| Formula | System | Method | Remark | ΔE_seg for the most stable segregation site, bulk Rh substitutional reference (negative = attractive) [eV] |
|---|---|---|---|---|
| In at the Σ5 (001) twist grain boundary in fcc Rh | one solute atom per 0.72 nm² | PBEsol | the same calculation in r2SCAN missed its lab check | -0.72 |